Simulation summary

ordered GaP0.125As0.875 in R3, Si_Ga center (site 2 of 4), 1-in-16 replacement / hybrid DFT (HSE06) / substitution energy: 1.3 eV
InGa3 in P4mm, Ge substituting for In, 1 in 8 / DFT (PBEsol) (remark: doubtful) / substitution energy: 0.3 eV
Pb5Sn2Se7 in P-1, In_Sn center, 1-in-4 replacement / DFT (PBEsol) / substitution energy: 0.3 eV
CsCl-type TiRu, Mn_Ru center, 1-in-16 replacement / hybrid DFT (HSE06) (remark: doubtful) / substitution energy: 2.5 eV
BaTl2S2 in R-3m, In_Tl center, 1-in-14 replacement / rVV10 / substitution energy: 0.0 eV
Cd4Zn2STe5 in Cm, Se substituting for Te (site 1 of 5), 1 in 15 / DFT (r2SCAN) / substitution energy: -0.5 eV
InGaAl2O6 in R-3, Cd substituting for In, 1 in 4 / r2SCAN+rVV10 / substitution energy: 3.3 eV
LaPdIn4Ga2 in P4/mmm, Mg_In center, 1-in-16 replacement / PET-OMAD-S (machine-learned potential) / substitution energy: -0.5 eV
Mo12PtGe3 in Pmmm, Ga_Ge center (site 2 of 2), 1-in-6 replacement / DFT (PBEsol) / substitution energy: 0.0 eV
Ga2Al3N3P2 in R3m, Si_P center (next to 1 Al and 3 Ga), 1-in-8 replacement / DFT (LDA) (remark: doubtful: it includes the strain energy of another functional's geometry) / substitution energy: 1.4 eV
B20 NiSi in P2_13, Hf_Ni center, 1-in-16 replacement / DFT (PBEsol) / substitution energy: 0.8 eV
ordered Cd0.25Zn0.75Se in Amm2, Sb_Se center (next to 2 Cd and 2 Zn), 1-in-16 replacement / DFT (PBEsol) / substitution energy: 2.5 eV